Simulation summary

formula & symmetry & method & result \\
\hline
SrVP2O8 & C2/m, No. 12 & r2SCAN+U & avg. Bader charge (Sr) 1.73 e; avg. Bader charge (V) 2.33 e; avg. Bader charge (P) 3.89 e; avg. Bader charge (O) -1.48 e \\
Al2Ir3Y & P6/mmm, No. 191 & r2SCAN & avg. Bader charge (Y) 1.86 e; avg. Bader charge (Ir) -2.00 e; avg. Bader charge (Al) 2.07 e \\
ZnPdIrMg & F-43m, No. 216 & r2SCAN & avg. Bader charge (Mg) 1.61 e; avg. Bader charge (Ir) -1.34 e; avg. Bader charge (Pd) -0.72 e; avg. Bader charge (Zn) 0.45 e \\
CsHS2O7 & P-1 & r2SCAN & avg. Bader charge (Cs) 0.95 e; avg. Bader charge (H) 0.68 e; avg. Bader charge (S) 3.97 e; avg. Bader charge (O) -1.37 e \\
RaSb & P-62m, No. 189 & r2SCAN+rVV10 & avg. Bader charge (Ra) 1.33 e; avg. Bader charge (Sb) -1.33 e \\
PdAgSe2 & R3m, No. 160 & r2SCAN & avg. Bader charge (Ag) 0.32 e; avg. Bader charge (Pd) 0.30 e; avg. Bader charge (Se) -0.31 e \\
Cu4Pt15Pd & P4/mmm, No. 123 & r2SCAN & avg. Bader charge (Pd) 0.18 e; avg. Bader charge (Pt) -0.15 e; avg. Bader charge (Cu) 0.51 e \\
KPuO5As & C2/c, No. 15 & r2SCAN+U & avg. Bader charge (K) 0.87 e; avg. Bader charge (Pu) 2.52 e; avg. Bader charge (As) 2.83 e; avg. Bader charge (O) -1.25 e \\
AlAuK2Cl6 & C2, No. 5 & r2SCAN+rVV10 & avg. Bader charge (K) 0.87 e; avg. Bader charge (Au) 0.26 e; avg. Bader charge (Al) 2.46 e; avg. Bader charge (Cl) -0.74 e \\
GaCuAg2S4 & I-4, No. 82 & r2SCAN & avg. Bader charge (Ag) 0.49 e; avg. Bader charge (Cu) 0.66 e; avg. Bader charge (Ga) 1.29 e; avg. Bader charge (S) -0.74 e \\
HgC4N2H4Cl2 & C2/m, No. 12 & r2SCAN+rVV10 & avg. Bader charge (Hg) 0.98 e; avg. Bader charge (C) 0.56 e; avg. Bader charge (N) -1.29 e; avg. Bader charge (H) 0.14 e; avg. Bader charge (Cl) -0.60 e \\
Sn2Pd3Ca & Pnma, No. 62 & r2SCAN & avg. Bader charge (Ca) 1.41 e; avg. Bader charge (Pd) -0.70 e; avg. Bader charge (Sn) 0.35 e \\